PBEsol predicts that BaZn2Si [R3m] has a density of states within about 0.2 eV of the Fermi level of 0.472 states/eV per atom and a mean Fermi velocity of 4.125 10⁵ m/s.
r2SCAN+rVV10 predicts that rhombohedral CaLa$_{2}$MnO$_{6}$ [R$\bar{3}$, rhombohedral] has a volume of 12.9 Å³/atom.